First-principles data

rev-vdW-DF2 run on SnPt4S10 (space group C2/m), at 3 GPa finished: atomic volume = 18.0 Å³ per atom
r2SCAN meta-GGA run on Nb2V2C3N (space group R-3m) finished: mass per unit volume = 7.008 g/cm^3, mean distance to the closest neighbouring atom = 2.126 angstrom, cell parameter a = 3.044 angstrom, c lattice constant = 29.91 angstrom, average distance from the Nb site to its 6 nearest neighbors = 2.207 angstrom